At the r2SCAN level, Pd2RhMo (P4mm, no. 99) shows a spectral width of the indefinite-permittivity range of 0.00 eV and a ⟨ε2^inter⟩ (800–2500 nm) of 54.
According to r2SCAN, MgCu4Zn2 (I4/mmm) has a spectral width of the indefinite-permittivity range of 0.00 eV and a ⟨ε2^inter⟩ (800–2500 nm) of 45.
At the r2SCAN level, AuSbAs2 (C2/m, no. 12) shows a spectral width of the indefinite-permittivity range of 0.00 eV and a ⟨ε2^inter⟩ (800–2500 nm) of 34.
At the r2SCAN level, In2RhCa3 (C2/c, no. 15) shows a spectral width of the indefinite-permittivity range of 0.00 eV and a ⟨ε2^inter⟩ (800–2500 nm) of 28.
At the r2SCAN level, Sr2Ge3Si (Fmmm, no. 69) shows a spectral width of the indefinite-permittivity range of 0.00 eV and a ⟨ε2^inter⟩ (800–2500 nm) of 35.
According to r2SCAN, Pt5B2 (C2/c) has a spectral width of the indefinite-permittivity range of 0.00 eV and a ⟨ε2^inter⟩ (800–2500 nm) of 51.
At the r2SCAN level, Mg3RhPt2 (P-3m1) shows a spectral width of the indefinite-permittivity range of 0.00 eV and a ⟨ε2^inter⟩ (800–2500 nm) of 35.
According to r2SCAN+rVV10, Au2PdCs3Br9 (P-3m1, no. 164) has a spectral width of the indefinite-permittivity range of 0.00 eV and a ⟨ε2^inter⟩ (800–2500 nm) of 8.5.